DFT results

hexagonal SnGa2ZnO6 (P-6m2) by r2SCAN+D3(BJ) -> cell volume per atom 11.4 A^3/atom
monoclinic Hg2MgS3 (Cc) by PBEsol (remark: doubtful: it relaxed to a cell whose proportions differ from the given one's by over 8%) -> longitudinal sound speed in the polycrystalline material 3.687 km/s, vt (polycrystal) 1.658 km/s, elastic-constant Debye temperature TD 192.1 K
trigonal Al2Fe3Si (P-3m1), (0001) biaxial strain, ε = +1% by r2SCAN+SOC -> DOS near EF (about ±0.2 eV) 0.780 states/eV per atom, maximum site-projected spin moment 0.746 μ_B, largest orbital moment magnitude on any atom 0.032 μ_B
tetragonal Ni8Ir (I4/mmm) by optB88-vdW -> total magnetic moment per atom 0.62 Bohr magnetons per atom